First-principles data

An interstitial N atom in corundum (aluminum(III) oxide) was studied in DD-RSH-CAM (remark: a lower state may be missing; the guest may have taken a host atom's site; a further charge may be stable; this method missed its lab check), where its lowest stable defect charge state equals -3 e.
Within r²SCAN-D4/SMD//B3LYP-D4, the wet-etch reaction in which aqueous HF₂⁻ cleaves the Si-O bond of SiF₃-OPO(OH)₂ (a molecular model of phosphosilicate glass) (3 further explicit waters, etchant at 1 mol/L, associative path) (remark: this method missed its lab check) is found to have an effective activation Gibbs energy at 25 °C (maximum rise above the lowest preceding minimum, reactants included) of 35.8 kJ/mol and a log₁₀(k_TST/s⁻¹) per bond (25 °C, [etchant] = 1 M) of 6.5.
Within rev-vdW-DF2, an ordered monolayer of the alcohol C18H38O (R-OH → RO* + H*, R = octadecyl, H* on a surface anion) on bare anatase TiO2(101) (5.17 molecules per nm², 2 per cell) (remark: this kind of calculation missed its lab check; such changes were mostly too negative; protons moved, so the layer isn't quite the equation's product) is found to have a coating-induced vacuum level shift without band bending of -1.77 eV.
A surface Si atom (bonded to 3 Co and 3 Si, and to O and C of the adsorbate; 0.2 Å below the adsorbate-free surface's top heavy atom) beside reacted Co2(CO)8 (split into 2 × C4CoO4 (on Co and Si)) on bare CoSi2(111), ending in a Si-Co-Si trilayer (coverage 0.91 per nm²) was studied in r²SCAN ΔSCF on r²SCAN+rVV10 geometries (remark: its lab check passed, but had no case like this; other products may be lower), where its Si 2p3/2 XPS peak position on a Fermi-referenced binding-energy scale calibrated with one measured line equals 100.14 eV, its Si 2p3/2 relative binding energy (substrate line set to zero) equals 0.75 eV, its Si 2p3/2 initial-state shift vs. the substrate line equals 0.60 eV and its ΔBE_final(Si 2p3/2) vs. substrate peak equals 0.15 eV.
The reaction Ni(hfac)2* → Ni(hfac)2(g) at the added Ni atom (originally bonded to 3 Ni) on Ni(111) with an adatom (1.30 nm² cell) was studied in RPBE//r²SCAN+rVV10 (remark: not checked against measurements; a structure isn't fully relaxed; another spin state is close in energy; crowded by its periodic images), where its desorption energy (E_des) of the etch product equals -2.10 eV.
Within RPBE//r²SCAN+rVV10, the reaction Co(CO)3(NO) → O* + C3CoNO3* on pristine Cu(111) (0.88 nm² cell) (remark: r2SCAN+rVV10 missed its lab check on barriers) is found to have a surface reaction barrier starting from the adsorbed state of 0.83 eV and a transition-state energy relative to the separated reactants of 1.98 eV.
acac adsorbed on Sc/Si-terminated ScSi(010) (axes c < a < b) (acac: acetylacetonate) was studied in r²SCAN+rVV10//rev-vdW-DF2 (remark: the same calculation in rev-vdW-DF2 missed its lab check; the program warned about an electronic state), where its ΔE_form with CH₄, H₂O and H₂ gases as the energy reference equals 2.74 eV.
Within transition-state theory on HSE06-D3(BJ)//r²SCAN+rVV10, tricarbonyl(trimethylenemethane)ruthenium adsorbed on a full inhibitor layer of bis(dimethylamino)dimethylsilane (bound by SiMe2(NMe2)2 + H* → SiC4H12N* + C2H7N; 1.7 per nm²), less one molecule per cell, on amorphous HfO2 with 6.7 OH per nm² (1.19 nm² cell, gas at 10 Pa) (remark: not checked against measurements; one patch of a glass that a learned potential made; with estimated vibrations) is found to have a log10(equilibrium coverage) of the molecularly adsorbed species at 250 °C, as a fraction of sites and with reactions neglected of -2.9.
Within B2GP-PLYP-D3(BJ)//ωB97X-D3(BJ), the gas-phase ion-pair formation e⁻ + NbO(OMe)3 → NbO(OMe)2⁺ + OCH3⁻ + e⁻ (remark: not checked against measurements) is found to have an E_th (thermochemical, 0 K) of 10.16 eV.
Within HSE, C replacing Zn in zinc blende ZnTe is found to have a r_min(C–Zn), charge state q = -3 of 1.92 Å and a C displacement from the ideal lattice site, charge state -3 of 2.61 Å.
Within rev-vdW-DF2, CHCCCH* dissociation to CHCCC* + H* at the (110) surface of molybdenum is found to have a length of the breaking C-H bond in the transition state of 1.47 Å, a magnitude of the TS imaginary frequency with the slab atoms held fixed of 1072 cm⁻¹, a net Bader charge of the adsorbate at the transition state of -2.16 e and a ΔZPE‡ (forward) of -0.15 eV.
Within ωB97M-V//ωB97X-D3(BJ), gaseous Mo(OMe)3 (name: trimethoxomolybdenum) is found to have an anion relaxation energy (E_relaxed − E_neutral geometry) of -0.10 eV.
Sr-doped tetragonal (P42/nmc) ZrO₂ with Sr on 3.12% of cation sites and compensating vacancies on 1.56% of O sites (clamped to the polar phase's (111) plane at +2% biaxial strain, in its own lowest orientation, one quasi-random Zr31SrO63 cell) was studied in GGA-PBEsol (remark: the same calculation in r2SCAN+rVV10 missed its lab check; the tetragonal cell is distorted, and is tetragonal only on average), where its relative energy (polar Pca2_1 film = 0) equals 1.2 meV per formula unit.
The reaction SiHCl3(g) → SiHCl2* + Cl* (dissociative adsorption; the two halves go to the two atoms of one dimer) at whichever two nearby dimer atoms give the lowest path (bare Ge and bare Ge) on clean Si(001)-2×1 terminated by a monolayer of Ge (2.36 nm² cell) was studied in transition-state theory on rev-vdW-DF2//r²SCAN+rVV10 (remark: r2SCAN+rVV10 missed its lab check on barriers), where its log₁₀ of the first-order rate constant for reaction from the adsorbed state, in s⁻¹, at 800 °C equals 9.9 and its log₁₀ of the first-order rate constant for reaction from the adsorbed state, in s⁻¹, at 1000 °C equals 10.2.
An interstitial Mn atom in c-elemental silicon (in its lowest form at each charge) was studied in DD-r²SCAN, where its lowest principal value of the defect elastic dipole, q = +1, Fermi energy at the valence-band maximum (expansion positive) equals 3.4 eV, its second-largest principal value of the elastic dipole tensor P_ij at q = +1 with the Fermi level at the valence band edge (positive sign for expansion) equals 4.3 eV and its P_1 in the +1 charge state for E_F = E_v (elastic dipole principal values ordered P_1 ≥ P_2 ≥ P_3, positive for dilatation of the crystal) equals 4.3 eV.
A substitutional Mn impurity in diamond-cubic germanium in #227 (net spin 3 μB at charge 0 and 4 μB at charge -1) was studied in r²SCAN (remark: may be a broken-symmetry spin state; depends on the cell's size; such energies were too low in their lab check), where its vertical emission energy for radiative electron capture at charge state 0 equals 0.23 eV, its E_opt (vertical), electron photoionization to the conduction band from charge -1 equals 0.30 eV, its vertical emission energy for radiative capture of a hole by the defect in charge state -1 equals 0.15 eV and its Franck-Condon photoionization energy for hole release from charge 0 equals 0.21 eV.